tetragonal Ga3 Mg1 (space group I$\bar{4}$2d) / r2SCAN+rVV10 / formation energy 0.06 eV/atom
orthorhombic Cs2 Na1 Se4 Ta1 (space group Fddd) / r2SCAN+rVV10 / formation energy -1.30 eV/atom
Nb4O5N3 (space group Pmm2) / DFT-r2SCAN / formation energy -2.12 eV/atom
rhombohedral TiTe$_2$ (titanium(IV) telluride) (space group R3m) / r2SCAN+D4 / formation energy -0.73 eV/atom [experiment: TiTe2 (P-3m1): formation enthalpy -50.9 kcal/mol]
rhombohedral HfV$_2$O$_7$ (hafnium vanadate) (space group R$\bar{3}$m) / DFT-r2SCAN / formation energy -2.91 eV/atom
monoclinic Ca4 Mg1 Se2 Te3 (space group C2/m) / DFT-r2SCAN / formation energy -1.85 eV/atom
Fe7Be6Al (space group P4/mmm), no spin / DFT-r2SCAN / formation energy 0.24 eV/atom
tetragonal Ac2 Ga1 O6 V1 (space group I4/m) / DFT-HSE06 / formation energy -3.00 eV/atom
Mo2SeS3 (space group P63/mmc) / r2SCAN+rVV10 / formation energy -0.94 eV/atom
BaZn3O4 (space group R-3m) / r2SCAN+rVV10 / formation energy -1.88 eV/atom
tetragonal O4 V2 Zn1 (space group I4$_1$/a) / r2SCAN+U / formation energy -2.34 eV/atom
orthorhombic Hf1 O4 Sn1 (space group Pmmm) / DFT-r2SCAN / formation energy -2.81 eV/atom
triclinic B2 O6 Te1 (space group P$\bar{1}$) / r2SCAN+D4 / formation energy -1.83 eV/atom
monoclinic ordered Li$_3$Rh$_2$Pt$_4$Ge$_{1.5}$Si$_{1.5}$ (space group C2/m) / r2SCAN+rVV10 / formation energy -0.72 eV/atom
Ca2PBr (space group R-3m) / r2SCAN+rVV10 / formation energy -1.81 eV/atom
rhombohedral Ba4 Hf1 O6 (space group R$\bar{3}$c) / DFT-r2SCAN / formation energy -3.14 eV/atom